We ran transition-state theory on rev-vdW-DF2//r²SCAN+rVV10 on the etch step (*O)3Si(OH) + H2O(g) → (*O)2Si(OH)2 + *OH (H2O breaking the Si-O back bond, with a neighbouring group of the surface as the proton's relay) on α-quartz SiO2(10-10) with 7.6 vicinal silanols per nm² (1.31 nm² cell) (remark: r2SCAN+rVV10 missed its lab check on barriers) and found that its base-10 logarithm of the reaction rate in s⁻¹ per unoccupied site, starting from the gaseous reactant at 1 Torr and 25 °C is -28.5, its base-10 logarithm of the reaction rate in s⁻¹ per unoccupied site, starting from the gaseous reactant at 1 Torr and 250 °C is -15.8, its base-10 logarithm of the reaction rate in s⁻¹ per unoccupied site, starting from the gaseous reactant at 1 Torr and 600 °C is -9.0, its log10 of the rate constant in s⁻¹ for passage from the adsorbed state through the TS at 25 °C is -27.0, its log10 of the rate constant in s⁻¹ for passage from the adsorbed state through the TS at 250 °C is -10.5 and its log10 of the rate constant in s⁻¹ for passage from the adsorbed state through the TS at 600 °C is -1.8.
When the reaction B(CH3)3(g) → B(CH3)2* + CH3* (dissociative adsorption; the two halves go to the two atoms of one dimer) at whichever two nearby dimer atoms give the lowest path (bare Si and bare Si) on clean Si(001)-2×1 (2.36 nm² cell) is calculated with transition-state theory on RPBE//r²SCAN+rVV10 (remark: r2SCAN+rVV10 missed its lab check on barriers), the base-10 logarithm of the forward reaction rate (s⁻¹ per vacant site) for the gaseous reactant at 1 Torr and 400 °C is -3.4, the base-10 logarithm of the forward reaction rate (s⁻¹ per vacant site) for the gaseous reactant at 1 Torr and 600 °C is -2.6, the base-10 logarithm of the forward reaction rate (s⁻¹ per vacant site) for the gaseous reactant at 1 Torr and 800 °C is -2.0 and the base-10 logarithm of the forward reaction rate (s⁻¹ per vacant site) for the gaseous reactant at 1 Torr and 1000 °C is -1.6.
We ran transition-state theory on HSE06-D3(BJ)//r²SCAN+rVV10 on the etch step (*N)2(*NH)Si(CF3) + HF(g) → (*N)2(*NH)SiF + CHF3(g) (HF replacing CF3) on β-Si3N4(0001) surface with 6.0 NH2 groups and 6.0 NH groups per nm² (1.50 nm² cell) (remark: r2SCAN+rVV10 missed its lab check on barriers; a higher saddle may lie on the way; a lower path may exist) and found that its base-10 logarithm of the reaction rate in s⁻¹ per unoccupied site, starting from the gaseous reactant at 1 Torr and 250 °C is -15.9, its base-10 logarithm of the reaction rate in s⁻¹ per unoccupied site, starting from the gaseous reactant at 1 Torr and 600 °C is -7.8, its log10 of the rate constant in s⁻¹ for passage from the adsorbed state through the TS at 25 °C is -31.4, its log10 of the rate constant in s⁻¹ for passage from the adsorbed state through the TS at 250 °C is -11.8 and its log10 of the rate constant in s⁻¹ for passage from the adsorbed state through the TS at 600 °C is -1.3.
We ran transition-state theory on RPBE//r²SCAN+rVV10 on the reaction Ge-H* + InMe3 → Ge-InMe2* + CH4 (ligand exchange on a hydrogen-ended surface) on H-passivated Ge(111), one H per top Ge (1.25 nm² cell) (remark: not checked against measurements) and found that its log₁₀ of the rate of crossing the barrier from the gas, per free site, in s⁻¹, at p = 1 Torr and T = 100 °C is -17.8, its log₁₀ of the rate of crossing the barrier from the gas, per free site, in s⁻¹, at p = 1 Torr and T = 200 °C is -14.0, its log₁₀ of the rate of crossing the barrier from the gas, per free site, in s⁻¹, at p = 1 Torr and T = 300 °C is -11.5 and its log₁₀ of the rate of crossing the barrier from the gas, per free site, in s⁻¹, at p = 1 Torr and T = 400 °C is -9.8.